DFT results

At the r²SCAN (VASP) level, Ca on Ag's site at the intrinsic stacking fault on (111) in Ag [Fm-3m] shows a Bader charge of Ca (on the site nearest the fault plane) of 1.4 e, a shortest Ca-Ag distance (on the site nearest the fault plane) of 2.971 Å, a displacement of Ca off its site (on the site nearest the fault plane) of 0.00 Å, a Bader charge of Ca (far from the fault) of 1.4 e, a shortest Ca-Ag distance (far from the fault) of 2.969 Å and a displacement of Ca off its site (far from the fault) of 0.00 Å.
At the r²SCAN (VASP) level, substitutional Ca on the Ga sublattice at an anti-phase boundary on (110) in GaAs [#216] (translated along the interface relative to the ideal geometry, total charge -1) shows a Bader charge of Ca (on the site nearest the fault plane) of 1.4 e, a shortest Ca-As distance (on the site nearest the fault plane) of 2.713 Å, a displacement of Ca off its site (on the site nearest the fault plane) of 0.37 Å, a Bader charge of Ca (far from the fault) of 1.4 e, a shortest Ca-As distance (far from the fault) of 2.726 Å and a displacement of Ca off its site (far from the fault) of 0.06 Å.
According to r²SCAN, Ca on W's site at the top of the slip by 1/2[11-1] on (112) in W [Im-3m] has a Bader charge of Ca (on the site nearest the fault plane) of 1.10 e, a distance from Ca to its nearest atom (on the site nearest the fault plane) of 2.784 Å, a Bader charge of Ca (far from the fault) of 1.06 e, a distance from Ca to its nearest atom (far from the fault) of 2.81 Å and a relaxation volume (far from the fault) of 5.0 Å³.
At the rev-vdW-DF2 level, one Ca atom on free-standing monolayer 1H-TaS2 with one Ta vacancy (where it lands) shows a Bader charge of Ca of 1.44 e, a Hirshfeld moment of Ca of 0.00 μB, a net spin moment of 0 μB and a shortest Ca-S distance of 2.54 Å.